{"compound": "Ag2AsGaO4", "space_group": "P-3m1", "method": "HSE", "lowest optical phonon at the zone centre (negative if imaginary) [cm⁻¹]": -213.0}